Calculated properties

In3GaP3As (#38), biaxially strained by +3% in the (001) plane, cell otherwise fixed
functional: r2SCAN meta-GGA
remark: without LO-TO splitting
highest zone-center phonon: 312 cm-1

KAg3HfSe4 (potassium silver hafnium selenide) (#215)
functional: GAM
remark: without LO-TO splitting
highest zone-center phonon: 222 cm-1

CdGeSe2 (P4/mmm)
functional: rVV10
remark: without LO-TO splitting
highest zone-center phonon: 142 cm-1

Ti2Ru2C3 (titanium ruthenium carbide) (#12)
functional: r2SCAN meta-GGA
remark: without LO-TO splitting
highest zone-center phonon: 708 cm-1